First-principles data

We ran r²SCAN on Ba2NiRuO6 (space group Fm-3m) and found that its shear modulus is 69 GPa and its Young's modulus is 179 GPa. We ran r²SCAN+U on ScCrAsO6 (space group Cc) and found that its formation energy is -2.34 eV/atom.